* SiO2 on (110) silicon, interstitial H (charge +1; 1.2 Å into the Si from the interface; nearest its centre are H at 0.0 Å, Si at 1.6 Å and Si at 1.6 Å) in a stack: PBEsol on HSE06 geometries (remark: atoms' shifts narrowly missed their lab check; one small model of the interface; includes a wider rearrangement of the stack) defect-induced initial-state Si 2p core-level shift for one atom 3.3 Å from the defect center 0.55 eV, defect-induced ΔEB(Si 2p) (initial state, averaged over 2 atoms 3.5 Å from the defect center, lower of 2 distinct values there) 0.36 eV, defect-induced initial-state Si 2p binding-energy shift for one atom 3.5 Å from the defect center (higher-valued of 2 site types at that distance) 0.54 eV, mean initial-state Si 2p core-level shift (CLS) in binding energy due to the defect for 2 atoms at 3.6 Å from its centre 0.39 eV, defect-induced initial-state O 1s core-level shift for one atom 3.6 Å from the defect center 0.51 eV, defect-induced initial-state Si 2p core-level shift for one atom 3.7 Å from the defect center 0.61 eV